{"formula": "AlNbO₃", "sg": "P-6m2", "case": "(11-20) slab", "xc": "r²SCAN", "surface energy γ [J m⁻²]": 2.0}
{"formula": "ScFeRh2", "sg": "P4/mmm", "xc": "r²SCAN", "elastic shear modulus [GPa]": 66, "modulus of elasticity [GPa]": 176}